DFT results

When orthorhombic Ba3Bi4In4 in Immm is calculated with r²SCAN+rVV10, the distance between the nearest indium and bismuth atoms is 3.06 Å and the distance between the nearest barium and bismuth atoms is 3.61 Å.

When Cs3AgPb4 in Pmmn is calculated with DFT (r2SCAN), the distance between the nearest silver and lead atoms is 2.95 Å and the distance between the nearest cesium and silver atoms is 3.72 Å.